Calculated properties

We ran scalar-relativistic LDA on the arsenic–niobium neutral-atom pair in isolation (lowest electronic state found, head-on collision, by centre-of-mass energy) (remark: not checked against measurements) and found that its minimum interatomic separation R_min in a collision at 1000 eV is 0.618 angstrom and its minimum interatomic separation R_min in a collision at 3000 eV is 0.4425 angstrom.
We ran LC-ωPBE-D3(BJ)/SMD//B3LYP-D4 on the cleavage of the Ge–O bond of Ge(OH)3-OH by F⁻ in water (3 further explicit waters, etchant at 1 mol/L, associative path) (remark: this method missed its lab check) and found that its ΔG of the reactant complex vs. separated reactants (25 °C) is 22.1 kJ mol⁻¹, its first transition-state free energy referenced to the reactants at infinite separation (germanium–fluorine bond formation, 25 °C) is 34.7 kJ mol⁻¹, its ΔG for forming the first intermediate, an adduct, from the separate reactants at 25 °C is 20.5 kJ mol⁻¹, its relative free energy at 25 °C of the adduct formed as the second intermediate, with the sum of the isolated reactants set to zero is 76.5 kJ mol⁻¹, its free energy of the third transition state (Ge-O bond breaking with hydrogen transfer) with respect to the isolated reactants at 25 °C is 77.5 kJ mol⁻¹ and its Gibbs free energy of the product complex relative to the separated reactants at 25 °C is 20.0 kJ mol⁻¹.
When non-polar orthorhombic (Pbcn) Hf0.5Zr0.5O2 with In on 12.5% of the cation sites and Nb on 12.5% of the cation sites (stress-free, one quasi-random Hf12Zr12In4Nb4O64 cell) is calculated with r2SCAN (remark: not checked against measurements), the calculated bandgap energy (counting any defect levels) is 3.92 eV.
When a Ge dangling bond backed by two Si and one Ge near the interface of SiO2 on relaxed Si0.25Ge0.75(001) (1.4 Å into the Si0.25Ge0.75 from interface 1, total charge 0, reaction: Ge• + HF → Ge-F + H) is calculated with HISS + transition-state theory with a kT/h prefactor (remark: one path at one site in one model; the released atom ends up bonded, not free; not checked against measurements), the log10(k_f/s⁻¹) with zero-point energy correction at 125 °C is -8.8, the log10(k_f/s⁻¹) with zero-point energy correction at 400 °C is 0.3, the base-10 logarithm of the reverse rate constant (s⁻¹) including zero-point energy at 125 °C is -4.5 and the base-10 logarithm of the reverse rate constant (s⁻¹) including zero-point energy at 400 °C is 2.8.
When an O atom (bonded to H and C, and to Mg of the surface; donating an H bond to O) of intact adsorbed acetylacetone (enol) on clean MgO(100) surface (coverage 0.71 per nm²) is calculated with PBEsol ΔSCF on r²SCAN+rVV10 geometries (remark: at best metastable, as a reacted form is lower; less sure, as electrons probably drifted into a level that the hole pulls down), the binding energy E_b of the oxygen 1s level with respect to the vacuum level of the surface without adsorbates (calibrated to one measured line) is 538.56 eV and the O 1s relative binding energy (substrate line set to zero) is 4.52 eV.
We ran ωB97M-V/SMD//B3LYP-D4 on the aqueous cleavage of the Si-H bond of Si(AsH2)(SiH3)(OH)-H (a cluster model of silicon with arsenic) by OH⁻ (3 further explicit waters, etchant at 1 mol/L, associative path) (remark: this method missed its lab check; the change with temperature is unreliable) and found that its largest free energy barrier at 80 °C measured from the reactants or any preceding minimum is 59.1 kJ mol⁻¹ and its common logarithm of the transition-state theory (TST) rate per bond per second in 1 molar etchant at 80 °C is 4.1.
When gaseous SnMe3(OPh)⁻ (doublet, anion of: trimethyl(phenoxo)tin) is calculated with ωB97X-D3(BJ), the maximum C–Sn–O valence angle is 168 deg.
When the reaction InCH3(g) + H* → InH(CH3)* (insertion in a surface bond) at a surface Ga atom on H-covered GaN(0001) (H on three top atoms in four, 1.05 nm² cell) is calculated with HSE06-D3(BJ)//r²SCAN+rVV10 (remark: not checked against measurements), the activation barrier relative to the adsorbed state is 1.75 eV and the ΔE‡ measured from the infinitely separated reactants is -0.67 eV.
When the vapor-phase ligand metathesis of Nb(CH3)3Cl2 with Al(CH3)3 giving Nb(CH3)4Cl and Al(CH3)2Cl is calculated with ωB97M-V//ωB97X-D3(BJ) (remark: not checked against measurements), the Δ_rH(298 K) is 12.3 kJ mol⁻¹, the Δ_rG(100 °C, 1 bar) is 13.9 kJ mol⁻¹, the Δ_rG(200 °C, 1 bar) is 13.4 kJ mol⁻¹, the Δ_rG(300 °C, 1 bar) is 12.6 kJ mol⁻¹ and the Δ_rG(400 °C, 1 bar) is 11.7 kJ mol⁻¹.
When NH3-assisted hydrolysis of the Si–H bond of the silicon cluster model SiH(SiH3)2-H in aqueous solution (3 further explicit waters, etchant at 1 mol/L, associative path) is calculated with LC-ωPBE-D3(BJ)/SMD//B3LYP-D4 (remark: this method missed its lab check), the ΔG of the reactant complex vs. separated reactants (25 °C) is 26.1 kJ mol⁻¹, the ΔG_TS1 referenced to the separate reactants (Si–O bond making and H transfer, T = 25 °C) is 78.1 kJ mol⁻¹, the relative Gibbs energy of the intermediate adduct (25 °C, separated reactants taken as zero) is 74.0 kJ mol⁻¹, the Gibbs free energy of TS2 (Si–H bond cleavage with H transfer) relative to the separated reactants at 25 °C is 91.5 kJ mol⁻¹ and the Gibbs free energy of the product complex relative to the separated reactants at 25 °C is -24.3 kJ mol⁻¹.
When the Si(GeH3)(SiH3)(OH)-SiH3/HF2⁻ etch reaction (SiGe cluster model, Si-Si bond breaking, aqueous) (3 further explicit waters, etchant at 1 mol/L, associative path) is calculated with ωB97M-V/SMD//B3LYP-D4 (remark: this method missed its lab check; no saddle was found, so a constrained structure stands in for it), the electronic energy change from the separated reactants to the second transition state, in which the Si–Si bond is cleaved is 7.6 kJ mol⁻¹.
We ran HSE06 on a substitutional Cr atom in germanium (net spin 2 μB at charge 0 and 3 μB at charge -1) (remark: may be a broken-symmetry spin state; such energies were too low in their lab check) and found that its vertical emission energy for recombination of a conduction band electron with the defect in charge state 0 is 0.32 eV, its vertical photoionization energy for electron emission from charge state -1 is 0.58 eV, its vertical emission energy for recombination of a valence band hole with the defect in charge state -1 is 0.22 eV and its vertical hole photoionization energy of the defect in charge state 0 is 0.47 eV.
We ran rev-vdW-DF2//r²SCAN+rVV10 on the reaction PH3(g) → PH2* + H* (dissociative adsorption) at the two atoms of one dimer (bare Si and bare Si) on clean 2×1-reconstructed Si(001) surface with one P atom at the nearest like surface site to which the reaction site is not bonded (2.36 nm² cell) (remark: r2SCAN+rVV10 missed its lab check on barriers; the adsorbed state is at another site) and found that its activation barrier relative to the adsorbed state is 0.73 eV.
When aqueous-phase [In(C7H3NO4)(H2O)4]+ (pentagonal bipyramidal, singlet, ligand bound by 2 carboxyl O and 1 ring N; ligand, in any protonation state: dipicolinate) is calculated with B3LYP-D4/C-PCM with 12 explicit outer waters, the average In–O(carboxyl) bond length is 2.300 angstrom, the average In–N bond distance to the ligand ring is 2.293 angstrom, the mean indium–oxygen distance for inner-sphere water ligands is 2.237 angstrom, the count of donated hydrogen bonds to outer-sphere water is 8 and the number of HOH···solute hydrogen bonds from the outer waters is 7.
We ran rev-vdW-DF2 on the band of the bend of SiH bonded to B and two Si (mixed with the rock of BH2 bonded to Ge and Si; one mode per cell) at the reacting site after the step BH3(g) → BH2* + H* (at the two atoms of one dimer (bare Si and bare Ge)) on (001) face of silicon (2×1 structure, rest of the surface covered with H) (2.4 nm² cell) (remark: not checked against measurements; the product may have lower forms) and found that its out-of-plane IR intensity per cell is 0.0 km/mol.
When the reaction Al-N + NH3 → Al-NH2 + H-N of one molecule with one Al-N bond in AlN in non-crystalline form (at one 1.9 Å bond picked as typical, with the attacked Al bonded to 4 N, and the leaving N to 4 Al at angles of 112°, 116° and 121° to the bond, in the product) is calculated with r²SCAN+rVV10 (remark: a learned potential made the glass; other bonds change too; the attacked bond doesn't fully break), the separation between the Al under attack and the departing N is 2.12 angstrom, the Al–N distance (attacked atom to the molecule's N) is 1.87 angstrom, the distance of the transferred hydrogen atom from the molecule's nitrogen atom is 3.38 angstrom and the N(leaving)–H(transferred) distance is 1.02 angstrom.
When monoclinic P21/c Hf0.5Zr0.5O2 with 6.25% Y substitution on the cation sublattice and, on the O sublattice, 1.56% charge-compensating plus 3.12% uncompensated vacancies (stress-free, one quasi-random Hf15Zr15Y2O61 cell) is calculated with LDA (remark: not checked against measurements; only r2SCAN+rVV10 found the lowest electronic state), the pseudocubic lattice parameter, shortest axis is 5.093 angstrom, the intermediate pseudocubic lattice parameter is 5.166 angstrom and the longest cell edge in the pseudocubic setting is 5.239 angstrom.
When the reaction Mo(CH2CHCHCH2)3* + O* → Mo(CH2CHCHCH2)2* + CH2CHCH(CH2)O* on the Mo(110) surface is calculated with r²SCAN+rVV10//rev-vdW-DF2 (remark: this method puts whole depositions too far uphill), the ΔE of reaction with adsorbates at infinite separation is 0.99 eV.
We ran PBE0-D3(BJ) on the gas-phase reaction TiF3Cl → TiF3 + Cl and found that its R(Ti-Cl_LG) in the reactant, LG = leaving group is 2.178 angstrom, its total Wiberg-Mayer bond index to the leaving ligand is 1.03, its reciprocal of the compliance constant of the bond that breaks is 269 N/m, its q_Bader(leaving ligand) in the reactant is -0.54 e and its electronic dissociation energy to unrelaxed fragments is 432 kJ mol⁻¹.
We ran LAK on r²SCAN geometries on an In atom (neighbours O at 2.09, 2.09, 2.28 and 2.34 Å; nearest metal Zn at 3.00 Å; 1.6 Å from the defect) with the most spin in its sphere at an O vacancy holding one H (charge 0; as H on metal; the missing O was bonded to 1 In and 2 Zn; nearest metals In at 1.6 Å, Zn at 2.2 Å, Zn at 2.4 Å, Zn at 3.1 Å and Ga at 3.4 Å) in amorphous In-Ga-Zn oxide (In:Ga:Zn = 1:1:2) (remark: a learned potential made the glass; it may ionize in a larger cell; this form is never the stable one in HSE06) and found that its atomic s spin population ρ_s in the PAW sphere is 0.114 electrons, its l = 1 projected spin population in the atom's PAW augmentation sphere is 0.074 electrons and its on-site d spin population (PAW sphere) is 0.006 electrons.
When a slab model of the monoclinic Hf0.5Zr0.5O2 (-101) surface (P21/c, free-standing, 8 cation layers) (Hf and Zr in alternate planes, at +3% biaxial strain, bare) is calculated with r²SCAN+rVV10 (remark: not checked against measurements), the effective CN in cation plane 1, numbered from the surface inward and averaged over both faces is 4.8, the effective CN in cation plane 2, numbered from the surface inward and averaged over both faces is 6.6, the effective CN in cation plane 3, numbered from the surface inward and averaged over both faces is 7.0 and the effective CN in cation plane 4, numbered from the surface inward and averaged over both faces is 6.7.
When In on Ga's site in zinc-blende GaP (F-43m) (neutral, 1e20 defects/cm³) is calculated with HSE06 (partly with r²SCAN force constants) + T-matrix and Boltzmann transport (remark: the same calculation in r2SCAN missed its lab check), the thermal conductivity (lattice part, 200 K) is 80.8 W/mK, the thermal conductivity (lattice part, 400 K) is 42.1 W/mK and the thermal conductivity (lattice part, 600 K) is 29.1 W/mK.
We ran r2SCAN on tetragonal HfCo2Si2 (I4/mmm, no. 139) (r2SCAN structure) and found that its v_F (Fermi-surface average) is 5.32 ×10⁵ m/s.
When the N_O defect in a-In-Zn-O (In/Zn = 5/1) (at an O site originally bonded to Zn at 1.97 Å, Zn at 2.01 Å, In at 2.16 Å, In at 2.18 Å) is calculated with HSE06 (relaxed in HSE06) (remark: a learned potential made the glass; not checked against measurements, and a related check on crystals missed; one site in one model), the correlation energy U is -0.46 eV.